First-principles data

- reaction cyclo[C(CH3)CH2CH2CHCH]* → MeCpH* + H* on Rh(211), MeCpH: 1-methylcyclopentadiene: harmonic transition-state theory on optB88-vdW//rev-vdW-DF2 (remark: the same calculation in rev-vdW-DF2 missed its lab check on barriers) log₁₀ of the forward rate constant kf (s⁻¹) at 200 °C 10.6, log₁₀ of the forward rate constant kf (s⁻¹) at 300 °C 10.9, log₁₀ of the forward rate constant kf (s⁻¹) at 400 °C 11.1, log₁₀(k_−1/s⁻¹), reverse step, per site with θ = 1 for each reacting adsorbate, T = 300 °C 6.6
- the reaction CHCHCHCHCH* + O* → CHCHCHCHC* + OH* on Ru(0001): harmonic transition-state theory on RPBE//rev-vdW-DF2 200 °C forward rate constant per site at unit coverages, log10(k/s⁻¹) -0.3, 300 °C forward rate constant per site at unit coverages, log10(k/s⁻¹) 2.1, 400 °C forward rate constant per site at unit coverages, log10(k/s⁻¹) 3.8, log₁₀(k_−1/s⁻¹), reverse step, per site with θ = 1 for each reacting adsorbate, T = 300 °C 3.6
- surface reaction CH2CCHCH_ads → C2H2_ads + CH2C_ads over Ir(111): harmonic transition-state theory on r²SCAN+rVV10//rev-vdW-DF2 (remark: the same calculation in rev-vdW-DF2 missed its lab check on barriers) log₁₀ of the forward rate constant kf (s⁻¹) at 200 °C 1.7, log₁₀ of the forward rate constant kf (s⁻¹) at 300 °C 3.7, log₁₀ of the forward rate constant kf (s⁻¹) at 400 °C 5.2, log₁₀(k_−1/s⁻¹), reverse step, per site with θ = 1 for each reacting adsorbate, T = 300 °C 0.5
- CHCHC(CHC)CHCH(ads) → CHCHC(CHC)CHC(ads) + H(ads) on the Ni(111) surface: harmonic transition-state theory on rev-vdW-DF2 (remark: this method missed its lab check on barriers) log₁₀ of the forward rate constant kf (s⁻¹) at 200 °C 8.0, log₁₀ of the forward rate constant kf (s⁻¹) at 300 °C 9.0, log₁₀ of the forward rate constant kf (s⁻¹) at 400 °C 9.6, log₁₀(k_−1/s⁻¹), reverse step, per site with θ = 1 for each reacting adsorbate, T = 300 °C 8.0
- reaction Ni(iPr-amd)* → Ni* + iPr-amd* on Al/Ni-terminated NiAl(110), iPr-amd: N,N'-diisopropylacetamidinate: harmonic transition-state theory on r²SCAN+rVV10//rev-vdW-DF2 (remark: the same calculation in rev-vdW-DF2 missed its lab check on barriers) log₁₀ of the forward rate constant kf (s⁻¹) at 200 °C 1.9, log₁₀ of the forward rate constant kf (s⁻¹) at 300 °C 3.7, log₁₀ of the forward rate constant kf (s⁻¹) at 400 °C 5.0, log₁₀(k_−1/s⁻¹), reverse step, per site with θ = 1 for each reacting adsorbate, T = 300 °C 7.0
- the reaction SiI2CH3* → SiICH3* + I* on Si-terminated tetragonal MoSi2(112): harmonic transition-state theory on optB88-vdW//rev-vdW-DF2 (remark: the same calculation in rev-vdW-DF2 missed its lab check on barriers) log₁₀ of the forward rate constant kf (s⁻¹) at 200 °C 7.9, log₁₀ of the forward rate constant kf (s⁻¹) at 300 °C 8.7, log₁₀ of the forward rate constant kf (s⁻¹) at 400 °C 9.2, log₁₀(k_−1/s⁻¹), reverse step, per site with θ = 1 for each reacting adsorbate, T = 300 °C 5.8
- surface reaction SiH2CH2CHCH2(a) → CH2CHCH2(a) + SiH2(a) over Ni-terminated Ni2Si(100) (δ phase, axes b < a < c): harmonic transition-state theory on RPBE//rev-vdW-DF2 log₁₀ of the forward rate constant kf (s⁻¹) at 200 °C 0.8, log₁₀ of the forward rate constant kf (s⁻¹) at 300 °C 3.0, log₁₀ of the forward rate constant kf (s⁻¹) at 400 °C 4.6, log₁₀(k_−1/s⁻¹), reverse step, per site with θ = 1 for each reacting adsorbate, T = 300 °C 5.5
- dissociation of adsorbed IrH(PF3) into adsorbed Ir(PF3) and an adsorbed H atom on Si-terminated IrSi(011) (axes b < a < c): harmonic transition-state theory on RPBE//rev-vdW-DF2 log₁₀ of the forward rate constant kf (s⁻¹) at 200 °C 4.7, log₁₀ of the forward rate constant kf (s⁻¹) at 300 °C 6.2, log₁₀ of the forward rate constant kf (s⁻¹) at 400 °C 7.2, log₁₀(k_−1/s⁻¹), reverse step, per site with θ = 1 for each reacting adsorbate, T = 300 °C 9.3
- elementary step MoOCl3* + Si* → MoOCl2* + SiCl* on Mo(110): harmonic transition-state theory on optB88-vdW//rev-vdW-DF2 (remark: the same calculation in rev-vdW-DF2 missed its lab check on barriers) 200 °C forward rate constant per site at unit coverages, log10(k/s⁻¹) -0.3, 300 °C forward rate constant per site at unit coverages, log10(k/s⁻¹) 2.0, 400 °C forward rate constant per site at unit coverages, log10(k/s⁻¹) 3.6, log₁₀(k_−1/s⁻¹), reverse step, per site with θ = 1 for each reacting adsorbate, T = 300 °C 5.2
- the reaction MoO(NH2)Cl4* → MoOCl4* + NH2* on Mo/N-terminated β-Mo2N(001): harmonic transition-state theory on optB88-vdW//rev-vdW-DF2 (remark: the same calculation in rev-vdW-DF2 missed its lab check on barriers; the barrier may be too low, as DFT didn't follow the whole path) log₁₀ of the forward rate constant kf (s⁻¹) at 200 °C 8.5, log₁₀ of the forward rate constant kf (s⁻¹) at 300 °C 9.2, log₁₀ of the forward rate constant kf (s⁻¹) at 400 °C 9.7, log₁₀(k_−1/s⁻¹), reverse step, per site with θ = 1 for each reacting adsorbate, T = 300 °C -6.5
- the reaction SiH4* + F* → SiH3* + HF* on Si-terminated C49-TiSi2(021) (axes a < c < b): harmonic transition-state theory on optB88-vdW//rev-vdW-DF2 (remark: the same calculation in rev-vdW-DF2 missed its lab check on barriers; a lower path, on which other bonds change too, may exist) 200 °C forward rate constant per site at unit coverages, log10(k/s⁻¹) -1.5, 300 °C forward rate constant per site at unit coverages, log10(k/s⁻¹) 1.1, 400 °C forward rate constant per site at unit coverages, log10(k/s⁻¹) 2.9, log₁₀(k_−1/s⁻¹), reverse step, per site with θ = 1 for each reacting adsorbate, T = 300 °C 4.7
- surface dissociation step AlCl2F* + * → AlClF* + Cl* on Al/Ir-terminated IrAl(110): harmonic transition-state theory on optB88-vdW//rev-vdW-DF2 (remark: the same calculation in rev-vdW-DF2 missed its lab check on barriers) log₁₀ of the forward rate constant kf (s⁻¹) at 200 °C 8.6, log₁₀ of the forward rate constant kf (s⁻¹) at 300 °C 9.3, log₁₀ of the forward rate constant kf (s⁻¹) at 400 °C 9.8, log₁₀(k_−1/s⁻¹), reverse step, per site with θ = 1 for each reacting adsorbate, T = 300 °C 9.4, log10 of the reactive sticking coefficient at 300 °C 0.0
- loss of one H atom from adsorbed CH3CHO to the surface, forming CH3CO* and H*, on Si-terminated CoSi2(111): harmonic transition-state theory on rev-vdW-DF2 (remark: this method missed its lab check on barriers) log₁₀ of the forward rate constant kf (s⁻¹) at 200 °C 7.3, log₁₀ of the forward rate constant kf (s⁻¹) at 300 °C 8.3, log₁₀ of the forward rate constant kf (s⁻¹) at 400 °C 9.0, log₁₀(k_−1/s⁻¹), reverse step, per site with θ = 1 for each reacting adsorbate, T = 300 °C 5.1, log10 of the reactive sticking coefficient at 300 °C -1.2
- reaction Ti(N(CH3)2)2Cp(NH)* + H* → Ti(N(CH3)2)Cp(NH)* + HN(CH3)2* on N/Ti-terminated TiN(100): harmonic transition-state theory on rev-vdW-DF2 (remark: this method missed its lab check on barriers) 200 °C forward rate constant per site at unit coverages, log10(k/s⁻¹) 0.8, 300 °C forward rate constant per site at unit coverages, log10(k/s⁻¹) 2.8, 400 °C forward rate constant per site at unit coverages, log10(k/s⁻¹) 4.2, log₁₀(k_−1/s⁻¹), reverse step, per site with θ = 1 for each reacting adsorbate, T = 300 °C -7.7
- the reaction NO* → N* + O* on Si-terminated ZrSi2(021) (axes c < a < b): harmonic transition-state theory on rev-vdW-DF2 (remark: this method missed its lab check on barriers; the surface itself rearranges; no saddle was found on the path) log₁₀ of the forward rate constant kf (s⁻¹) at 200 °C 11.0, log₁₀ of the forward rate constant kf (s⁻¹) at 300 °C 11.4, log₁₀ of the forward rate constant kf (s⁻¹) at 400 °C 11.7
- the reaction Al(CH3CH(CH2)CH3)3F* + RhF5* → Al(CH3CH(CH2)CH3)2F* + Rh(CH3CH(CH2)CH3)F5* on Al/Rh-terminated RhAl(110): harmonic transition-state theory on optB88-vdW//rev-vdW-DF2 (remark: the same calculation in rev-vdW-DF2 missed its lab check on barriers; a lower path, on which other bonds change too, may exist; only an estimate, as no saddle converged; a reactant or product has no intact minimum) 200 °C forward rate constant per site at unit coverages, log10(k/s⁻¹) -11.9, 300 °C forward rate constant per site at unit coverages, log10(k/s⁻¹) -7.8, 400 °C forward rate constant per site at unit coverages, log10(k/s⁻¹) -5.0
- the reaction Al(CH3)2Cl* + TiF4* → Al(CH3)2ClF* + TiF3* on Al-terminated Al3Ti(110): harmonic transition-state theory on r²SCAN+rVV10//rev-vdW-DF2 (remark: the same calculation in rev-vdW-DF2 missed its lab check on barriers; an adsorbate has partly split; only an estimate, as no saddle converged) 200 °C forward rate constant per site at unit coverages, log10(k/s⁻¹) 0.8, 300 °C forward rate constant per site at unit coverages, log10(k/s⁻¹) 2.7, 400 °C forward rate constant per site at unit coverages, log10(k/s⁻¹) 4.1
- surface reaction SiH2CH3_ads → CH3_ads + SiH2_ads over W(110): harmonic transition-state theory on r²SCAN+rVV10//rev-vdW-DF2 (remark: the same calculation in rev-vdW-DF2 missed its lab check on barriers) log₁₀ of the forward rate constant kf (s⁻¹) at 200 °C 0.9, log₁₀ of the forward rate constant kf (s⁻¹) at 300 °C 3.0, log₁₀ of the forward rate constant kf (s⁻¹) at 400 °C 4.5, log₁₀(k_−1/s⁻¹), reverse step, per site with θ = 1 for each reacting adsorbate, T = 300 °C 1.5
- loss of one H atom from adsorbed HN(CH3)2 to the surface, forming N(CH3)2* and H*, on Si-terminated NiSi2(111): harmonic transition-state theory on rev-vdW-DF2 (remark: this method missed its lab check on barriers) log₁₀ of the forward rate constant kf (s⁻¹) at 200 °C 3.8, log₁₀ of the forward rate constant kf (s⁻¹) at 300 °C 5.4, log₁₀ of the forward rate constant kf (s⁻¹) at 400 °C 6.5, log₁₀(k_−1/s⁻¹), reverse step, per site with θ = 1 for each reacting adsorbate, T = 300 °C 2.5, log10 of the reactive sticking coefficient at 300 °C -2.2
- HI* + O* → OH* + I* on an Si-terminated Mo3Si(110) slab: harmonic transition-state theory on r²SCAN+rVV10//rev-vdW-DF2 (remark: the same calculation in rev-vdW-DF2 missed its lab check on barriers) 200 °C forward rate constant per site at unit coverages, log10(k/s⁻¹) 13.0, 300 °C forward rate constant per site at unit coverages, log10(k/s⁻¹) 13.1, 400 °C forward rate constant per site at unit coverages, log10(k/s⁻¹) 13.0, log₁₀(k_−1/s⁻¹), reverse step, per site with θ = 1 for each reacting adsorbate, T = 300 °C 3.6
- reaction RuH* + H* → Ru* + H2* on Ru/Si-terminated CsCl-type RuSi(110): harmonic transition-state theory on r²SCAN+rVV10//rev-vdW-DF2 (remark: the same calculation in rev-vdW-DF2 missed its lab check on barriers; a lower path, on which other bonds change too, may exist) 200 °C forward rate constant per site at unit coverages, log10(k/s⁻¹) -0.8, 300 °C forward rate constant per site at unit coverages, log10(k/s⁻¹) 1.5, 400 °C forward rate constant per site at unit coverages, log10(k/s⁻¹) 3.1, log₁₀(k_−1/s⁻¹), reverse step, per site with θ = 1 for each reacting adsorbate, T = 300 °C 3.1
- elementary reaction Ta(NH)Br* + H* → Ta(NH)* + HBr* on ε-TaN(10-11) with N termination: harmonic transition-state theory on optB88-vdW//rev-vdW-DF2 (remark: the same calculation in rev-vdW-DF2 missed its lab check on barriers; only an estimate, as no saddle converged) 200 °C forward rate constant per site at unit coverages, log10(k/s⁻¹) -17.0, 300 °C forward rate constant per site at unit coverages, log10(k/s⁻¹) -11.5, 400 °C forward rate constant per site at unit coverages, log10(k/s⁻¹) -7.7
- SiClN(CH3)2* dissociation to SiN(CH3)2* + Cl* over Si-terminated TiSi(210) (lattice constants b < c < a): harmonic transition-state theory on optB88-vdW//rev-vdW-DF2 (remark: the same calculation in rev-vdW-DF2 missed its lab check on barriers) log₁₀ of the forward rate constant kf (s⁻¹) at 200 °C 12.0, log₁₀ of the forward rate constant kf (s⁻¹) at 300 °C 12.1, log₁₀ of the forward rate constant kf (s⁻¹) at 400 °C 12.2, log₁₀(k_−1/s⁻¹), reverse step, per site with θ = 1 for each reacting adsorbate, T = 300 °C 10.9
- the reaction Co(PF3)4* → Co(PF3)3* + PF3* on Al/Co-terminated CoAl(110): harmonic transition-state theory on rev-vdW-DF2 (remark: this method missed its lab check on barriers) log₁₀ of the forward rate constant kf (s⁻¹) at 200 °C 10.1, log₁₀ of the forward rate constant kf (s⁻¹) at 300 °C 10.7, log₁₀ of the forward rate constant kf (s⁻¹) at 400 °C 11.1, log₁₀(k_−1/s⁻¹), reverse step, per site with θ = 1 for each reacting adsorbate, T = 300 °C -3.3
- reaction Sc(CH3NC(CH3)NCH2)* → Sc* + CH3NC(CH3)NCH2* on Sc/Si-terminated ScSi(010) (axes c < a < b): harmonic transition-state theory on rev-vdW-DF2 (remark: this method missed its lab check on barriers; the program warned about an electronic state) log₁₀ of the forward rate constant kf (s⁻¹) at 200 °C -4.8, log₁₀ of the forward rate constant kf (s⁻¹) at 300 °C -1.7, log₁₀ of the forward rate constant kf (s⁻¹) at 400 °C 0.4, log₁₀(k_−1/s⁻¹), reverse step, per site with θ = 1 for each reacting adsorbate, T = 300 °C 9.5
- scission of surface-bound Al(CH3)2ClI into surface-bound Al(CH3)ClI and CH3 on the Al termination of θ-CuAl2(001): harmonic transition-state theory on rev-vdW-DF2 (remark: this method missed its lab check on barriers) log₁₀ of the forward rate constant kf (s⁻¹) at 200 °C 9.7, log₁₀ of the forward rate constant kf (s⁻¹) at 300 °C 10.0, log₁₀ of the forward rate constant kf (s⁻¹) at 400 °C 10.3, log₁₀(k_−1/s⁻¹), reverse step, per site with θ = 1 for each reacting adsorbate, T = 300 °C 7.4
- surface dissociation step CH2CH* + * → C2H2* + H* on Co/Si-terminated CoSi(100): harmonic transition-state theory on RPBE//rev-vdW-DF2 log₁₀ of the forward rate constant kf (s⁻¹) at 200 °C -2.6, log₁₀ of the forward rate constant kf (s⁻¹) at 300 °C 0.2, log₁₀ of the forward rate constant kf (s⁻¹) at 400 °C 2.1, log₁₀(k_−1/s⁻¹), reverse step, per site with θ = 1 for each reacting adsorbate, T = 300 °C 7.6
- surface reaction CH2CHCHCCHCH_ads → CHCHCCHCH_ads + CH2_ads over Cu(111): harmonic transition-state theory on optB88-vdW//rev-vdW-DF2 (remark: the same calculation in rev-vdW-DF2 missed its lab check on barriers; the saddle has no imaginary mode on a rigid slab) log₁₀ of the forward rate constant kf (s⁻¹) at 200 °C -3.0, log₁₀ of the forward rate constant kf (s⁻¹) at 300 °C -0.2, log₁₀ of the forward rate constant kf (s⁻¹) at 400 °C 1.8, log₁₀(k_−1/s⁻¹), reverse step, per site with θ = 1 for each reacting adsorbate, T = 300 °C 11.0
- dissociation of adsorbed Si3H8 into adsorbed SiH3SiH2SiH2 and an adsorbed H atom on Si-terminated PtSi(011) (axes b < a < c): harmonic transition-state theory on optB88-vdW//rev-vdW-DF2 (remark: the same calculation in rev-vdW-DF2 missed its lab check on barriers) log₁₀ of the forward rate constant kf (s⁻¹) at 200 °C 8.2, log₁₀ of the forward rate constant kf (s⁻¹) at 300 °C 8.9, log₁₀ of the forward rate constant kf (s⁻¹) at 400 °C 9.3, log₁₀(k_−1/s⁻¹), reverse step, per site with θ = 1 for each reacting adsorbate, T = 300 °C -1.8, log10 of the reactive sticking coefficient at 300 °C -2.7
- the reaction HCN* → CH* + N* on Si-terminated NbSi2(10-12): harmonic transition-state theory on rev-vdW-DF2 (remark: this method missed its lab check on barriers; the barrier may be far too high, as the path may not begin at the reactant's lowest pose) log₁₀ of the forward rate constant kf (s⁻¹) at 200 °C 4.0, log₁₀ of the forward rate constant kf (s⁻¹) at 300 °C 5.7, log₁₀ of the forward rate constant kf (s⁻¹) at 400 °C 6.8, log10 of the reactive sticking coefficient at 300 °C 0.0
- surface reaction CH3CH_ads → CH3_ads + CH_ads over Pt(111): harmonic transition-state theory on rev-vdW-DF2 (remark: this method missed its lab check on barriers) log₁₀ of the forward rate constant kf (s⁻¹) at 200 °C 1.1, log₁₀ of the forward rate constant kf (s⁻¹) at 300 °C 3.2, log₁₀ of the forward rate constant kf (s⁻¹) at 400 °C 4.7, log₁₀(k_−1/s⁻¹), reverse step, per site with θ = 1 for each reacting adsorbate, T = 300 °C -1.3
- SiH3CH3* decomposition to CH3* + SiH3* on an Si-terminated MnP-type RhSi(011) slab with axes labelled so that b < a < c: harmonic transition-state theory on optB88-vdW//rev-vdW-DF2 (remark: the same calculation in rev-vdW-DF2 missed its lab check on barriers) log₁₀ of the forward rate constant kf (s⁻¹) at 200 °C -6.6, log₁₀ of the forward rate constant kf (s⁻¹) at 300 °C -3.3, log₁₀ of the forward rate constant kf (s⁻¹) at 400 °C -0.9, log₁₀(k_−1/s⁻¹), reverse step, per site with θ = 1 for each reacting adsorbate, T = 300 °C -11.7, log10 of the reactive sticking coefficient at 300 °C -15.1